Simulation summary

Crystal	Theory	Remark	Result
Ta(110)/MoS2 monolayer contact	r2SCAN+rVV10 with HSE06 band edges	the sheet didn't stay whole; this method failed a lab check: a barrier's change between two contacts, against spectra	n-type Schottky barrier height 0.889 eV; p-type Schottky barrier height 1.189 eV
Ga0.5625Al0.4375Sb/Al0.25In0.75As heterostructure, coherently strained to (001)-oriented InAs	HSE06 + SOC	-	barrier height for electrons going from Ga0.5625Al0.4375Sb to Al0.25In0.75As -0.944 eV; barrier height for holes going from Ga0.5625Al0.4375Sb to Al0.25In0.75As 0.504 eV; calculated energy gap of Ga0.5625Al0.4375Sb 1.113 eV; calculated energy gap of Al0.25In0.75As 0.674 eV